According to PBEsol, a single Au adatom on Pd(100) has an energy change on exchange with a surface atom of 0.140 eV. At the r2SCAN+rVV10 level, a single Pt adatom on Mg(0001) (remark: the adatom is metastable, as it's lower once it enters or rearranges the surface) shows an energy change on exchange with a surface atom of -1.634 eV.